Simulation summary

- wurtzite zinc telluride [P63mc]: GLLB-SC mean electron mass 0.11 electron masses [expt.: ZnTe (F-43m): electron mass 0.12 m_e (average weighted mass)]
- V2AlC MAX phase [P63/mmc], at 6 GPa: GGA-PBEsol change in volume -2.981 %